Computed values

At the r2SCAN level, GaAlO3 (R32) shows an effective mass of electrons of 0.34 m_e.